formula, space group, system, method, remark, result
Si substituting for Al at the coincidence interface of RuAl(110) with Ta-terminated WC-type TaN(0001), -, "A = 1.51 nm² per solute, coincidence lattice of 6:10 surface meshes, azimuthal rotation 24.7°, TaN strained by 1.6% and -0.5%", r²SCAN, "not checked against measurements; an idealized interface, with no sites tried inside the TaN; the host has moments that may be an artifact; may not be fully relaxed; the conductor would break within itself first", "energy of segregation to the TaN free surface created by fracture, from a substitutional site in bulk RuAl (negative if exothermic) 2.86 eV"
Ga2O3 in the amorphous phase, -, "Ga atom (bonded to 4 O; 3.22 Å from the defect) at an O vacancy (charge 0; the missing O was bonded to 3 Ga; nearest metals Ga at 1.3 Å, Ga at 1.8 Å, Ga at 1.9 Å, Ga at 3.2 Å and Ga at 3.4 Å)", r²SCAN, not checked against measurements; a learned potential made the glass; includes a lasting rearrangement of the glass; with the core hole its sign may differ, initial-state chemical shift of the Ga 1s binding energy from its mean in the defect-free film 0.28 eV; change in the atom's initial-state Ga 1s binding energy on introducing the defect -0.24 eV
hydroxylated m-HfO2(-111) slab with 2.3 singly coordinated and 2.3 bridge-bonded OH groups per nm² of surface, -, "surface O atom (bonded to H and Hf, and to Ru of the adsorbate; accepting an H bond from O; 0.1 Å above the adsorbate-free surface's top heavy atom) beside intact adsorbed RuO4, θ = 0.76 nm⁻²", HSE06 ΔSCF on r2SCAN+rVV10 geometries, "its lab check passed, but had no case like this", O 1s XPS peak position on a binding-energy scale zeroed at the adsorbate-free surface's vacuum level and calibrated with one measured line 536.65 eV; O 1s core-level shift with respect to the substrate line 1.46 eV
O loss from adsorbed MoO2Cl2 to give MoOCl2* and O* on β-Mo2N(001) with Mo/N termination, -, -, optB88-vdW//rev-vdW-DF2, this method puts whole depositions too far uphill, reaction energy with each species adsorbed separately 1.08 eV
amorphous In-Ga-Zn oxide (In:Ga:Zn = 2:1:1), -, "In atom (bonded to 6 O; 3.66 Å from the defect) at interstitial H (charge +1; as a hydroxyl; nearest metals Zn at 2.4 Å, Ga at 2.5 Å, In at 2.7 Å, Zn at 2.8 Å and Ga at 3.1 Å)", HSE06 on r2SCAN geometries, "such values missed their lab check, which had only other elements; a learned potential made the glass", ¹¹⁵In NQCC (C_Q) 215 MHz
gas-phase dissociation Ga(CH2SiMe3)Cl2 → Ga(CH2SiMe3)Cl + Cl, -, -, B2GP-PLYP-D3(BJ)//ωB97X-D3(BJ), not checked against measurements, BDE(0 K) 4.35 eV
platinum monosilicide, Pnma, aluminum substitutional on silicon (AlSi), r2SCAN + defect scattering theory, "not checked against measurements; the crystal distorts easily, so it may depend on the cell", isotropic average of the dilute-limit defect resistivity per at.% 2.56 μΩ cm per at.%
molybdenum cluster (n = 3) on a bare TiN(100) substrate, -, "lowest-energy structure found, unreacted with the surface", GGA-PBEsol, the same calculation in r2SCAN+rVV10 missed its lab check, "per-atom dissociation energy of the supported cluster into isolated adatoms 1.73 eV; binding energy of one atom to the rest of the adsorbed cluster, relative to an isolated adatom (positive if bound) 2.33 eV; E/atom above the bulk metal 2.50 eV; E_bind per atom, free-atom reference (positive = stable) 4.62 eV"
InGaZnO4 in the amorphous phase, -, "Zn atom (bonded to 4 O; 3.52 Å from the defect) at an O vacancy holding one H (charge -1; as H on metal; the missing O was bonded to 2 Ga and 2 Zn; nearest metals Zn at 2.0 Å, Ga at 2.0 Å, Zn at 2.0 Å, Ga at 2.4 Å and Zn at 3.3 Å)", r²SCAN, "such values missed their lab check; a learned potential made the glass; metals trap two of the electrons, and in HSE06 such forms are almost never as stable as charge +1", nuclear quadrupole coupling constant C_Q of ⁶⁷Zn -11.6 MHz; EFG tensor asymmetry 0.72
the gas-phase dissociative electron attachment e⁻ + SnCl(OEt) → Sn(OEt)⁻ + Cl, -, -, ωB97M-V//ωB97X-D3(BJ), not checked against measurements, thermochemical threshold Eth(0 K) 3.28 eV
amorphous MoN, -, without spin, PBEsol on rescaled r2SCAN cells, not checked against measurements; a learned potential made the glass, ρ 8.08 g/cm3
α-cristobalite SiO2(101) with 4.9 single silanols per nm², -, "etch step (*NH)(*O)2SiF + HF(g) + HF(g) → (*NH)(*O)SiF2 + *OH + HF(g) (HF breaking the Si-O back bond, with a second HF as the proton's relay; NH in place of one of the site's O neighbours), 1.63 nm² cell", HSE06-D3(BJ)//r2SCAN+rVV10 with a ωB97M-V cluster correction, not checked against measurements; a better way to the gas may need less, energy required to desorb the volatile reaction product 0.49 eV
gaseous VCl2⁻, -, anion of: vanadium dichloride, ωB97M-V//ωB97X-D3(BJ), -, ground-state multiplicity 5
Si(111) with every top Si atom bearing a single F, -, "etch step F2(g) → F (on a further Si) + F (on its neighbour Si and a further Si), with the surface's Si-Si parted (the first reaction of F2 near the Si-Si back bond of (*Si)2SiF2; once the site has reacted with 1 F2), surface unit cell of 1.15 nm²", transition-state theory on r2SCAN+rVV10, this method missed its lab check on barriers; a lower path may exist; an adsorbed atom starts beneath the surface; another bond may react more easily, "log10 of the rate of passing over the activation barrier in s⁻¹ per available site, gas reactant at 1 Torr, 25 °C 2.3; log10 of the rate of passing over the activation barrier in s⁻¹ per available site, gas reactant at 1 Torr, 250 °C 2.8; log10 of the rate of passing over the activation barrier in s⁻¹ per available site, gas reactant at 1 Torr, 600 °C 3.3; log10 of the surface reaction rate constant in s⁻¹ at 25 °C, from the adsorbed state 9.7"
CH3C(C)CHC(CH3)CH2O adsorbed on Ru(10-11), -, -, rev-vdW-DF2, this method missed its lab check, E_f [CH4(g)/H2O(g)/H2(g) reference] 4.48 eV
gas-phase reaction ZrF4(NH3) → ZrF4 + NH3, -, -, a collision-limit estimate on ωB97M(2)//PBE0-D3(BJ), not checked against measurements, log₁₀ of the upper-bound high-pressure-limit rate coefficient in s⁻¹ at 200 °C 6.3; log₁₀ of the upper-bound high-pressure-limit rate coefficient in s⁻¹ at 300 °C 8.1; log₁₀ of the upper-bound high-pressure-limit rate coefficient in s⁻¹ at 400 °C 9.4
O diffusion along the Cu(111)/Ti-terminated TiN(111) coincidence interface, -, "surface cell ratio 4:3, misorientation 30°, ε1 = -2.4% and ε2 = -2.4% in TiN", r²SCAN, this method missed its lab check; an idealized interface, barrier to interstitial diffusion of O along [-101] 0.80 eV; barrier to interstitial diffusion of O along [1-21] 0.80 eV
gas-phase DEA pathway of WF(NH2) with WF⁻ as the ionic fragment and NH2 as the neutral fragment, -, -, B2GP-PLYP-D3(BJ)//ωB97X-D3(BJ), not checked against measurements; a ground state's spin is unsure, thermochemical threshold Eth(0 K) 3.38 eV
gas-phase reaction Nb(NtBu)(NMe2)3 → Nb(NtBu)H(NMe2)2 + MeN=CH2, -, -, transition-state theory on ωB97M-V//PBE0-D3(BJ), not checked against measurements; the saddle lies below the separated products, log10[k∞(200 °C)/s⁻¹] -6.5; log10[k∞(300 °C)/s⁻¹] -3.0; log10[k∞(400 °C)/s⁻¹] -0.5
"Rh deposition on the Rh(111) substrate by thermal ALD with Rh(acetylacetonate)(CO)2, O2 and NH3 dosed in that order", -, "doses: 10 Pa for 2 s then 100 Pa for 10 s then 100 Pa for 10 s, with 5 s purges, acac: acetylacetonate", a mean-field microkinetic model on rev-vdW-DF2 (worse than guessing on published processes), "this model missed its lab check; depends on steps whose barriers are unknown; the model has no sink for the precursor's carbon, so any that stays limits growth; no sign that the precursor is stable; rests on which adsorbates are assumed to crowd each other; the precursor may go on decomposing, so the real window may end far lower; the film may be impure", "highest temperature of the ALD window, scanned from 50 to 400 °C 275 °C"
β-Si3N4(0001) with surface group densities of 6.0 nm⁻² for NH2 and 6.0 nm⁻² for NH, -, "etch step (*N)2(*NH)Ti(NH2) + HF(g) + H2O(g) → (*N)2(*NH)TiF + H2O(g) + NH3(g) (HF replacing NH2, with H2O as the proton's relay; Ti in place of the reacting Si atom), 1.50 nm² supercell", r2SCAN+rVV10, this method missed its lab check on barriers, "barrier height ΔE‡ above the adsorbed pre-reaction complex 0.11 eV; relative TS energy (separated reactants = 0) -1.27 eV; energy barrier for the reverse reaction, starting from an intermediate 0.93 eV; overall Ea (max. rise from any state to a later one, incl. desorption) 0.84 eV"
loss of neutral ZrCl3 on electron ionization of gaseous ZrCl3(NC4H8) to leave a rearranged NC4H8⁺ cation and 2 free electrons, -, ligand: pyrrolidino, B2GP-PLYP-D3(BJ)//ωB97X-D3(BJ), not checked against measurements, thermochemical threshold Eth(0 K) 9.18 eV
rhombohedral lanthanum aluminium oxide, -, "interstitial carbon diffusion, path: the lowest for long-range travel within one plane, charge +4", GGA-PBEsol, not checked against measurements, barrier height for migration 1.83 eV
amorphous Al2O3 surface with an F coverage of 7.2 nm⁻², -, "reaction Al* + 3 F* + PMe3(g) → Al vacancy + AlF3(PMe3)(g) at a top Al atom (originally bonded to 2 O and 2 F), surface unit cell of 1.11 nm²", RPBE//r2SCAN+rVV10, "not checked against measurements; one patch of a glass that a learned potential made; the surface is metastable, as it has a lower form", net reaction energy per atom removed 0.44 eV
non-crystalline In–Ga–Zn oxide with [In]:[Ga]:[Zn] = 4:2:3, -, "Zn atom (bonded to 4 O; 3.44 Å from the defect) at interstitial H (charge -1; as a hydroxyl; nearest metals Zn at 2.4 Å, Ga at 2.5 Å, Zn at 3.0 Å, In at 3.2 Å and Ga at 3.3 Å)", HSE06 on r2SCAN geometries, "such values missed their lab check; a learned potential made the glass; it may ionize in a larger cell; metals trap two of the electrons, and in HSE06 such forms are almost never as stable as charge +1; includes a lasting rearrangement of the glass", nuclear quadrupole coupling constant C_Q of ⁶⁷Zn 27.5 MHz
reaction Al(CH3CH(CH2)CH3)3(g) + Ni(EtCp)2(g) → NiAl(s) + 2 cyclo[C(CHCH3)CHCHCHCH](g) + 3 CH3C(CH2)CH3(g) + 5/2 H2(g), -, -, ωB97M(2) with measured sublimation enthalpies and rev-vdW-DF2's formation energy of the solid, the same calculation in ωB97M-V missed its lab check, enthalpy of reaction at 298 K 3.23 eV
wet-etch step in which aqueous HF2⁻ breaks the Sc-O bond of the Sc2O3 cluster model Sc(OH)F(H2O)-OSc(OH)2(H2O), -, "microsolvated by 3 additional H2O, etchant at 1 M, associative route (new group binds the metal first), not the lowest identified", LC-ωPBE-D3(BJ)/SMD//B3LYP-D4, "this method missed its lab check; the metal has fewer neighbors than in many solids, so may react far more easily than its film; the metal may hold too few waters; ωB97M-V's barriers on metals are below measured ones; forms with a further bridge, which can be much lower, were left out", Δ‡G at 25 °C (greatest increase from the reactants or any preceding local minimum) 56.8 kJ/mol
ruthenium monoaluminide, Pm-3m, "zirconium on an aluminum site at an antiphase domain boundary lying on (110), R = 1/2[1-11], after in-plane sliding away from the ideal structure", r²SCAN, -, "Bader charge of Zr at the site nearest the fault plane 1.51 e; shortest interatomic distance from Zr at the site adjacent to the fault plane (closest site) 2.623 Å; Q_Bader(Zr), far from the fault 1.59 e; dNN(Zr) far from the fault 2.659 Å; relaxation volume at a bulk-like site far from the fault plane 8.6 Å³"
Al3Ti, I4/mmm, "randomly placed Al atoms on Ti sites, D022 structure, 12.0 per 100 lattice sites, or 48% of the Ti sites", r2SCAN on PBEsol geometries, "a cell changed shape, which a film might not allow", "g(EF), electronic density of states per atom at the Fermi level 0.41 states/(eV atom)"
TaSi2, P6222, "Zn on Ta's site, rich limits set by the pure elements or spontaneous vacancies, ignoring other compounds", RPBE on r2SCAN geometries, not checked against measurements, "solution energy of Zn under Ta-rich conditions, relative to bulk Zn 3.51 eV; solution energy of Zn under Si-rich conditions, relative to bulk Zn 2.17 eV"
zircon-type hafnium(IV) silicate, -, "phosphorus substitutional on silicon (PSi), total spin moment of 1 μB in the 0 charge state and 0 μB in the -1 charge state", HSE, one charge is never the lowest (negative U); it has rearranged away from the named sites; such energies were too low in their lab check, "Eem for electron capture at q = 0 (vertical, if radiative) 0.13 eV; vertical photoionization energy for electron emission from charge state -1 5.48 eV; vertical luminescence energy for valence-band hole capture, initial defect charge -1 1.76 eV; vertical valence-band-to-defect transition energy, initial charge 0 7.11 eV"
"cleavage of chlorine from surface-bound SiClF3, with SiF3 and Cl both staying adsorbed, on NiSi2(111) terminated by silicon", -, -, harmonic transition-state theory on rev-vdW-DF2, this method missed its lab check on barriers, "log10 kf(200 °C) in s⁻¹ 4.8; log10 kf(300 °C) in s⁻¹ 6.1; log10 kf(400 °C) in s⁻¹ 7.0; log10 of the site-normalized backward rate constant in s⁻¹ at unit coverages, 300 °C -0.8; log10 of the reaction probability per gas-surface collision at 300 °C -7.7"